{"formula": "diamond cubic elemental silicon", "case": "Al–Fe complex (Al_Si–Fe_i), charge +1, spin 2, about Cs symmetry, nucleus: Si with 4 Si at 2.34 to 2.41 Å and 1 Fe at 2.47 Å, 2.47 Å from the atom with the most spin, mean of 2 alike", "xc": "r²SCAN on HSE06 geometries", "spin-up minus spin-down electron count in the atom's Voronoi cell [electrons]": 0.052}
{"formula": "monoclinic HfO2", "sg": "P21/c", "case": "interstitial W, charge +1, spin 1/2, about C1 symmetry, nucleus: Hf with 7 O at 2.10 to 2.26 Å and 1 W at 2.84 Å, 2.84 Å from the atom with the most spin", "xc": "PBEsol on HSE06 geometries", "spin-up minus spin-down electron count in the atom's Voronoi cell [electrons]": 0.015}
{"formula": "zincblende SiGe", "case": "P–vacancy complex (PGe–VSi), an ordered alloy, charge 0, spin 1/2, about Cs symmetry, nucleus: Ge with 3 Si at 2.40 Å, with the most spin", "xc": "DD-PBE0 on HSE06 geometries", "spin-up minus spin-down electron count in the atom's Voronoi cell [electrons]": 0.380}
{"formula": "β-trisilicon tetranitride", "case": "Mn substitutional on Si (MnSi), charge -1, spin 2, about Cs symmetry, nucleus: Si with 4 N at 1.69 to 1.75 Å, 3.1 Å from the atom with the most spin, mean of 2 alike", "xc": "PBEsol on HSE06 geometries", "spin-up minus spin-down electron count in the atom's Voronoi cell [electrons]": 0.016}